Simulation summary

MN15 run on Ca4AlGa3O10 (Fmm2) (remark: doubtful: it includes the strain energy of another functional's geometry) finished: mixing enthalpy with respect to Fmmm Ca2Al2O5 and Fmmm Ca2Ga2O5 = 7.884 meV atom⁻¹